Calculated properties

Ti2Pt2AlSb(112) slab [I-42d], AlSb-terminated, with Pt beneath, from the bulk band edges; DFT-r2SCAN; EA 4.1 eV
CaGa2As2 [P63/mmc], (0001) surface, ending in Ga over As, from the bulk band edges; DFT-HSE06; EA 3.6 eV